DFT results

Calculations on bulk GaP (F-43m) in which Si substitutes for 6.25% of the P (N_Si = 1.5×10²¹ cm⁻³) (periodic charge-neutral doping, pristine r2SCAN lattice constants, SOC not included) with TASK on r²SCAN geometries (remark: not checked against measurements) yield a spectral weight kept by the unfolded band (at the Fermi surface) of 69 %, a share of the band on Si (at the Fermi surface) of 10 % and a share of the band on the replaced atom before doping (at the Fermi surface) of 4.6 %.
Calculations on the F-43m SiGe host with zinc incorporated at 3.12% of the silicon lattice positions (7.3×10²⁰ cm⁻³) (ordered alloy supercell, periodic charge-neutral doping, pristine r2SCAN lattice constants, SOC not included) with LAK on r²SCAN geometries (remark: not checked against measurements; the band is ill-defined at some k-points) yield a spectral weight kept by the unfolded band (at the Fermi surface) of 59 %, a share of the band on Zn (at the Fermi surface) of 10 % and a share of the band on the replaced atom before doping (at the Fermi surface) of 1.3 %.
Calculations on P_Se-substituted γ-InSe (R3m) at an P fraction of 6.25% on the Se site, 1.1×10²¹ cm⁻³ (no SOC, bulk layered, periodic neutral dopants at the undoped r2SCAN+rVV10 lattice constants, 3m site beside 3 In, lower half of the layer in z) with HSE06 on r²SCAN+rVV10 geometries (remark: not checked against measurements; another form is close in energy, and other methods may prefer it) yield a spectral weight kept by the unfolded band (at the Fermi surface) of 59 %, a share of the band on P (at the Fermi surface) of 22 % and a share of the band on the replaced atom before doping (at the Fermi surface) of 4.4 %.
With r²SCAN, we obtain for GaAs (F-43m) with Sn on 6.25% of the As sites (1.4×10²¹ cm⁻³) (periodic array of neutral dopants, at the undoped r2SCAN lattice, no spin-orbit coupling) (remark: not checked against measurements) a spectral weight kept by the unfolded band (at the Fermi surface) of 60 %, a share of the band on Sn (at the Fermi surface) of 18 % and a share of the band on the replaced atom before doping (at the Fermi surface) of 4.5 %.